Simulation summary

compound	system	functional	remark	residual broken-bond count in the slab
bare Pt(111)	one impact of a neutral 6.8 eV Xe atom, incident at 45° from the normal, on a line that passes 1.59 Å from Pt at the top and 1.69 Å from Pt at the top, slab at 0 K	r2SCAN molecular dynamics	not checked against measurements; one trajectory, not a mean	0.00